Simulation summary

We ran PBE0-D3(BJ) on r2SCAN+rVV10 geometries on one H2 molecule in Si30B8O72 glass (a borosilicate with cation ratio B:Si = 4:15) (at one cell's bottleneck, in a ring of 7 Si and 7 O atoms, centred 2.06 Å from the nearest atom of the undisturbed glass, closest contact H to O 2.16 Å) (remark: not checked against measurements; the glass is a bond-switching model) and found that its bottleneck energy of the easiest permeation path through the glass, relative to the permeant in vacuum is 0.34 eV and its activation energy for diffusion, from the most stable site to the top of the easiest path through the glass is 0.49 eV.

When one HCl molecule in amorphous SiO2 of low density (at one cell's bottleneck, in a ring of 10 Si and 10 O atoms, centred 2.72 Å from the nearest atom of the undisturbed glass, closest contact H to O 2.35 Å) is calculated with PBE0-D3(BJ) on r2SCAN+rVV10 geometries (remark: not checked against measurements; the glass is a bond-switching model), the bottleneck energy of the easiest permeation path through the glass, relative to the permeant in vacuum is -0.13 eV and the activation energy for diffusion, from the most stable site to the top of the easiest path through the glass is 0.28 eV.

When one Xe atom in borophosphosilicate glass with three B and two P to 14 Si (modelled as Si28B6P4O75) is calculated with r2SCAN+rVV10 (remark: not checked against measurements; the glass is a bond-switching model; in some cells a lower path may be missing, or counted from a lower form of the glass), the median E_a for permeation (highest transition state on the easiest route through the glass vs. the free gas, n = 5 cells) is 2.41 eV, the ZPE-corrected permeation barrier (highest point on the lowest-barrier path through the glass, relative to the free gas, median of 5 cells) is 2.42 eV, the energy barrier for diffusion along the easiest path through the glass (highest point minus lowest-energy site, median of 5 supercells) is 2.43 eV and the ZPVE-corrected diffusion energy barrier (top of the easiest percolation path through the glass, lowest-energy site taken as zero, median over 5 cells) is 2.43 eV.

When one Xe atom in amorphous Si40C44H60 (SiC:H, [H] = 42 at.%) is calculated with r2SCAN on r2SCAN+rVV10 geometries (remark: not checked against measurements; the glass is a bond-switching model; in some cells the top is approximate, as no saddle converged), the median E_a for permeation (highest transition state on the easiest route through the glass vs. the free gas, n = 5 cells) is 4.07 eV and the energy barrier for diffusion along the easiest path through the glass (highest point minus lowest-energy site, median of 5 supercells) is 3.29 eV.

We ran r2SCAN+rVV10 on one He atom in a-Si3N4 (at one cell's bottleneck, in a ring of 4 Si and 4 N atoms, centred 1.85 Å from the nearest atom of the undisturbed glass, closest contact He to N 2.02 Å) (remark: not checked against measurements; a learned potential made the glass) and found that its bottleneck energy of the easiest permeation path through the glass, relative to the permeant in vacuum is 2.49 eV, its activation energy for diffusion, from the most stable site to the top of the easiest path through the glass is 2.31 eV and its ZPVE contribution to the permeation energy barrier is 0.11 eV.

We ran rev-vdW-DF2 on r2SCAN+rVV10 geometries on one Xe atom in SiO2 (amorphous, Si:OH = 6:1, model formula Si36O75H6) (at one cell's bottleneck, in a ring of 10 Si and 10 O atoms, centred 1.85 Å from the nearest atom of the undisturbed glass, closest contact Xe to H 2.86 Å) (remark: not checked against measurements; the glass is a bond-switching model) and found that its bottleneck energy of the easiest permeation path through the glass, relative to the permeant in vacuum is 2.62 eV and its activation energy for diffusion, from the most stable site to the top of the easiest path through the glass is 2.62 eV.

When one CH4 molecule in porous organosilicate glass (SiCOH) with two methyl groups to three Si (modelled as Si27C18O45H54) is calculated with rev-vdW-DF2 on r2SCAN+rVV10 geometries (remark: not checked against measurements; the glass is a bond-switching model; in some cells a lower path may be missing, or the top is approximate, as no saddle converged, or one of the path's saddles is unconfirmed, so the barrier may be too low, or the gas only turns or shifts at the saddle, or what the saddle joins is unconfirmed), the median E_a for permeation (highest transition state on the easiest route through the glass vs. the free gas, n = 5 cells) is -0.11 eV and the energy barrier for diffusion along the easiest path through the glass (highest point minus lowest-energy site, median of 5 supercells) is 0.14 eV.

We ran rev-vdW-DF2 on r2SCAN+rVV10 geometries on one Ar atom in a-Nb2O5 (at one cell's bottleneck, in a ring of 7 Nb and 7 O atoms, centred 1.86 Å from the nearest atom of the undisturbed glass, closest contact Ar to O 2.46 Å) (remark: not checked against measurements; a learned potential made the glass; bonds of the glass change) and found that its bottleneck energy of the easiest permeation path through the glass, relative to the permeant in vacuum is 2.30 eV and its activation energy for diffusion, from the most stable site to the top of the easiest path through the glass is 2.40 eV.

We ran rev-vdW-DF2 on r2SCAN+rVV10 geometries on one HF molecule in Si44N62H26 supercell representing amorphous SiN:H with 20 at% H (at one cell's bottleneck, in a ring of 7 Si and 7 N atoms, centred 0.88 Å from the nearest atom of the undisturbed glass, closest contact H to H 1.09 Å) (remark: not checked against measurements; the glass is a bond-switching model; for the intact gas, which may also react with the glass) and found that its bottleneck energy of the easiest permeation path through the glass, relative to the permeant in vacuum is 2.37 eV and its activation energy for diffusion, from the most stable site to the top of the easiest path through the glass is 3.26 eV.

We ran rev-vdW-DF2 on r2SCAN+rVV10 geometries on one NO molecule in SiOCN (amorphous, 11 at% H, model formula Si40O40N18C10H14) (remark: not checked against measurements; the glass is a bond-switching model; the search can miss sites where the gas takes an electron or reacts; in some cells the top is approximate, as no saddle converged, or the gas only turns or shifts at the saddle) and found that its median E_a for permeation (highest transition state on the easiest route through the glass vs. the free gas, n = 5 cells) is 0.53 eV and its energy barrier for diffusion along the easiest path through the glass (highest point minus lowest-energy site, median of 5 supercells) is 0.90 eV.

We ran PBE0-D3(BJ) on r2SCAN+rVV10 geometries on one HF molecule in amorphous SiCN:H with a hydrogen content of 21 at.% (simulation cell Si46N32C26H28) (at one cell's bottleneck, in a ring of 10 Si, 4 C and 6 N atoms, centred 2.23 Å from the nearest atom of the undisturbed glass, closest contact H to H 2.03 Å) (remark: not checked against measurements; the glass is a bond-switching model; for the intact gas, which may also react with the glass) and found that its bottleneck energy of the easiest permeation path through the glass, relative to the permeant in vacuum is -0.26 eV and its activation energy for diffusion, from the most stable site to the top of the easiest path through the glass is 0.58 eV.

We ran r2SCAN+rVV10 on one H2O molecule in a-Si4O5N2 (at one cell's bottleneck, in a ring of 8 Si, 3 N and 5 O atoms, centred 2.07 Å from the nearest atom of the undisturbed glass, closest contact H to O 1.73 Å) (remark: not checked against measurements; a learned potential made the glass; for the intact gas, which may also react with the glass; a lower path may be missing) and found that its bottleneck energy of the easiest permeation path through the glass, relative to the permeant in vacuum is 0.93 eV, its activation energy for diffusion, from the most stable site to the top of the easiest path through the glass is 1.63 eV and its ZPVE contribution to the permeation energy barrier is 0.13 eV.

When one H2 molecule in organosilicate glass (SiCOH) with one methyl group to each Si (modelled as Si22C22O33H66) (at one cell's bottleneck, centred 2.13 Å from the nearest atom of the undisturbed glass, closest contact H to H 2.26 Å) is calculated with rev-vdW-DF2 on r2SCAN+rVV10 geometries (remark: not checked against measurements; the glass is a bond-switching model), the bottleneck energy of the easiest permeation path through the glass, relative to the permeant in vacuum is 0.13 eV and the activation energy for diffusion, from the most stable site to the top of the easiest path through the glass is 0.26 eV.

We ran r2SCAN+rVV10 on one HF molecule in CH2-bridged OSG (SiCOH) with CH2 at 25% of the bridging sites (modeled as Si32C16O48H32) (at one cell's bottleneck, in a ring of 9 Si, 3 C and 6 O atoms, centred 1.52 Å from the nearest atom of the undisturbed glass, closest contact F to H 2.17 Å) (remark: not checked against measurements; the glass is a bond-switching model) and found that its bottleneck energy of the easiest permeation path through the glass, relative to the permeant in vacuum is -0.16 eV, its activation energy for diffusion, from the most stable site to the top of the easiest path through the glass is 0.44 eV and its ZPVE contribution to the permeation energy barrier is 0.04 eV.

We ran r2SCAN on r2SCAN+rVV10 geometries on one HCl molecule in a-Si:H with 10 at.% H (H12Si108 model) (at one cell's bottleneck, in a ring of 11 Si atoms, centred 1.25 Å from the nearest atom of the undisturbed glass, closest contact H to H 1.99 Å) (remark: not checked against measurements; a learned potential made the glass; for the intact gas, which may also react with the glass) and found that its bottleneck energy of the easiest permeation path through the glass, relative to the permeant in vacuum is 3.18 eV and its activation energy for diffusion, from the most stable site to the top of the easiest path through the glass is 2.55 eV.

We ran r2SCAN on r2SCAN+rVV10 geometries on one Ne atom in amorphous SiCN:H with a hydrogen content of 39 at.% (simulation cell Si36N22C28H54) (at one cell's bottleneck, centred 2.17 Å from the nearest atom of the undisturbed glass, closest contact Ne to H 2.28 Å) (remark: not checked against measurements; the glass is a bond-switching model) and found that its bottleneck energy of the easiest permeation path through the glass, relative to the permeant in vacuum is 0.08 eV and its activation energy for diffusion, from the most stable site to the top of the easiest path through the glass is 0.13 eV.